Computed values

compound & symmetry & system & method & remark & result \\
\hline
Y4AsSb3 & Cmmm & Sn substituting for As, 1 in 4 & HSE06 & doubtful: it includes the strain energy of another functional's geometry & substitutional energy 2.3 eV \\
Au₂Ga₅ & - & slab cut parallel to the (001) plane, about 10 Å thick (on the ordered crystal's own axes), with Hg for the outermost Au & HISS & - & density of states within about 0.2 eV of the Fermi energy 0.287 states/eV per atom \\